Computed values

1. monoclinic ScSbO<sub>3</sub> (C2/c): r2SCAN V/N 14 Å^3/atom